First-principles data

According to DFT-r2SCAN, recoil-free γ-ray resonance absorption by iridium-193 in Y3Mg3Ir2Zn (space group P-62m, no. 189) has an isomer shift (IS) at the Ir site relative to Ir metal of 2.01 mm/s.

According to DFT-r2SCAN, recoil-free γ-ray resonance absorption by iridium-193 in Rb2IrTe3O12 (space group C2/m, no. 12) has an isomer shift (IS) at the Ir site relative to Ir metal of -1.01 mm/s.

At the r2SCAN+rVV10 level, the 193Ir Mössbauer spectrum of Na2CdIrCl8 (space group P2/m) shows an isomer shift (IS) at the Ir site relative to Ir metal of -1.14 mm/s.

At the DFT-r2SCAN level, recoil-free γ-ray resonance absorption by iridium-193 in Nb3Ir2Pt (space group P4/mmm, no. 123) shows an isomer shift (IS) at the Ir site relative to Ir metal of 1.13 mm/s.

At the DFT-r2SCAN level, recoil-free γ-ray resonance absorption by iridium-193 in Ni2Rh3Ir2 (space group P-1, no. 2) shows an isomer shift (IS) at the Ir site relative to Ir metal of 0.80 mm/s.

According to DFT-r2SCAN, recoil-free γ-ray resonance absorption by iridium-193 in YIr2Al3 (space group P6/mmm, no. 191) has an isomer shift (IS) at the Ir site relative to Ir metal of 0.05 mm/s.

According to DFT-r2SCAN, the 193Ir Mössbauer spectrum of Ir2PdAl8 (space group Immm) has an isomer shift (IS) at the Ir site relative to Ir metal of 0.68 mm/s.

According to DFT-r2SCAN, recoil-free γ-ray resonance absorption by iridium-193 in TiIrPd (space group Cmcm, no. 63) has an isomer shift (IS) at the Ir site relative to Ir metal of 1.01 mm/s.

According to DFT-r2SCAN, recoil-free γ-ray resonance absorption by iridium-193 in CoIrPt6 (space group I4/mmm, no. 139) has an isomer shift (IS) at the Ir site relative to Ir metal of -0.20 mm/s.

According to DFT-r2SCAN, recoil-free γ-ray resonance absorption by iridium-193 in Fe2Co2NiIrAl2 (space group P-4m2, no. 115) has an isomer shift (IS) at the Ir site relative to Ir metal of 0.54 mm/s.

At the r2SCAN+rVV10 level, the 193Ir Mössbauer spectrum of Ba2IrZn (space group R3m) shows an isomer shift (IS) at the Ir site relative to Ir metal of 1.47 mm/s.

According to r2SCAN+rVV10, the 193Ir Mössbauer spectrum of Pt2IrTe6 (space group C2/m) has an isomer shift (IS) at the Ir site relative to Ir metal of -0.45 mm/s.

At the DFT-r2SCAN level, recoil-free γ-ray resonance absorption by iridium-193 in Sr2IrIn8 (space group P4/mmm, no. 123) shows an isomer shift (IS) at the Ir site relative to Ir metal of -0.67 mm/s.

At the DFT-r2SCAN level, recoil-free γ-ray resonance absorption by iridium-193 in Ca2CoIrO6 (space group P-1, no. 2) shows an isomer shift (IS) at the Ir site relative to Ir metal of 0.65 mm/s.

According to DFT-r2SCAN, the 193Ir Mössbauer spectrum of NiIrPt2 (space group R3m) has an isomer shift (IS) at the Ir site relative to Ir metal of 0.15 mm/s.

According to DFT-r2SCAN, recoil-free γ-ray resonance absorption by iridium-193 in SrIrTeO6 (space group P-31c, no. 163) has an isomer shift (IS) at the Ir site relative to Ir metal of -0.96 mm/s.

According to DFT-r2SCAN, recoil-free γ-ray resonance absorption by iridium-193 in Rh6IrPt5 (space group Immm, no. 71) has an isomer shift (IS) at the Ir site relative to Ir metal of 0.27 mm/s.

According to DFT-r2SCAN, recoil-free γ-ray resonance absorption by iridium-193 in Sr2Ir2In (space group C2/c, no. 15) has an isomer shift (IS) at the Ir site relative to Ir metal of 1.44 mm/s.

At the DFT-r2SCAN level, recoil-free γ-ray resonance absorption by iridium-193 in Sc3IrC4 (space group C2/m, no. 12) shows an isomer shift (IS) at the Ir site relative to Ir metal of 0.30 mm/s.

At the DFT-r2SCAN level, the 193Ir Mössbauer spectrum of BaMg2Ir (space group Cmcm) shows an isomer shift (IS) at the Ir site relative to Ir metal of 1.48 mm/s.

At the DFT-r2SCAN level, recoil-free γ-ray resonance absorption by iridium-193 in Heusler Ir2MnAl (space group Fm-3m, no. 225) shows an isomer shift (IS) at the Ir site relative to Ir metal of -0.32 mm/s.

At the DFT-r2SCAN level, recoil-free γ-ray resonance absorption by iridium-193 in Ir2Cu3Zn4 (space group C2/m, no. 12) shows an isomer shift (IS) at the Ir site relative to Ir metal of -0.36 mm/s.

At the DFT-r2SCAN level, recoil-free γ-ray resonance absorption by iridium-193 in La3IrSn3 (space group C2/m, no. 12) shows an isomer shift (IS) at the Ir site relative to Ir metal of 0.25 mm/s.

At the DFT-r2SCAN level, recoil-free γ-ray resonance absorption by iridium-193 in VMoIrPt (space group Pmmm, no. 47) shows an isomer shift (IS) at the Ir site relative to Ir metal of 0.99 mm/s.